DFT results

Calculations on Y2ScAuC (space group P4/mmm) with r²SCAN (remark: metallic, and in good metals electrons carry most of the heat) yield a bulk over shear modulus of 1.77, a longitudinal sound speed of 4.89 km/s, a transverse sound speed of 2.77 km/s, a mean sound speed of 3.09 km/s, a Debye temperature of 333 K and a minimum lattice thermal conductivity of 0.76 W/(m K).
Calculations on Sc3CuIn2 (space group P4/mmm) with r²SCAN (remark: metallic, and in good metals electrons carry most of the heat) yield a bulk over shear modulus of 1.79, a longitudinal sound speed of 4.88 km/s, a transverse sound speed of 2.76 km/s, a mean sound speed of 3.07 km/s, a Debye temperature of 334 K and a minimum lattice thermal conductivity of 0.77 W/(m K).
With r²SCAN, we obtain for GaAl2CrS6 (space group C2/c) a bulk over shear modulus of 1.93, a longitudinal sound speed of 6.65 km/s, a transverse sound speed of 3.68 km/s, a mean sound speed of 4.10 km/s, a Debye temperature of 457 K and a minimum lattice thermal conductivity of 1.1 W/(m K).
With r2SCAN+rVV10, we obtain for W3MoTe4Se4 (space group P-6m2) a bulk over shear modulus of 1.32, a longitudinal sound speed of 3.23 km/s, a transverse sound speed of 1.99 km/s, a mean sound speed of 2.19 km/s, a Debye temperature of 230 K and a minimum lattice thermal conductivity of 0.50 W/(m K).
With r²SCAN, we obtain for HoCo3Ga2 (space group P6/mmm) (remark: metallic, and in good metals electrons carry most of the heat) a bulk over shear modulus of 2.21, a longitudinal sound speed of 4.88 km/s, a transverse sound speed of 2.59 km/s, a mean sound speed of 2.90 km/s, a Debye temperature of 353 K and a minimum lattice thermal conductivity of 0.94 W/(m K).
With r2SCAN+U, we obtain for Co2Mn3O8 (space group Pmn21) a bulk over shear modulus of 2.42, a longitudinal sound speed of 7.03 km/s, a transverse sound speed of 3.63 km/s, a mean sound speed of 4.06 km/s, a Debye temperature of 559 K and a minimum lattice thermal conductivity of 1.7 W/(m K).
Calculations on Zr2Ru3Si4 (space group C2/c) with r²SCAN (remark: metallic, and in good metals electrons carry most of the heat) yield a bulk over shear modulus of 1.88, a longitudinal sound speed of 6.90 km/s, a transverse sound speed of 3.85 km/s, a mean sound speed of 4.28 km/s, a Debye temperature of 519 K and a minimum lattice thermal conductivity of 1.3 W/(m K).
Calculations on RuRhGaSn (space group F-43m) with r²SCAN (remark: metallic, and in good metals electrons carry most of the heat) yield a bulk over shear modulus of 3.23, a longitudinal sound speed of 5.08 km/s, a transverse sound speed of 2.38 km/s, a mean sound speed of 2.68 km/s, a Debye temperature of 322 K and a minimum lattice thermal conductivity of 0.90 W/(m K).